Simulation summary

DFT (r2SCAN) run on La2Mg2In3 [Cmcm, no. 63] finished: ρλ product along the least favorable axis = 79.0 ×10⁻¹⁶ Ω m²
DFT (r2SCAN) run on SrNiRu2O8 [C2/m] finished: antiferromagnetic-to-paramagnetic transition temperature = 176 K, magnetic ordering temperature in the mean-field approximation = 345 K, Weiss temperature θW = -328 K, magnon bandwidth W = 161 meV, maximum magnon velocity = 12 km/s, smallest spin wave velocity = 4.5 km/s
r2SCAN+rVV10 shifted to the HSE06 gap run on C8H16CuN2O5 [Pmmn] finished: optical absorption edge at 1 μm⁻¹ (direct transitions only) = 3.55 eV, computed absorption edge offset above Eg = 0.05 eV, optical absorption edge at 10 μm⁻¹ (direct transitions only) = 3.58 eV, direct absorption coefficient at 589 nm = 0.00 per μm, photovoltaic efficiency limit of a 0.5 μm film from direct optical transitions = 0.6 %
DFT (r2SCAN) run on Zr3Ru [P4/mmm, no. 123] (remark: metallic, and in good metals electrons carry most of the heat) finished: B/G = 2.08, vl = 5.10 km/s, sound velocity vT (shear mode) = 2.76 km/s, mean acoustic wave velocity = 3.08 km/s, Debye temperature (ΘD) = 337 K, amorphous limit of the lattice thermal conductivity = 0.80 W/m-K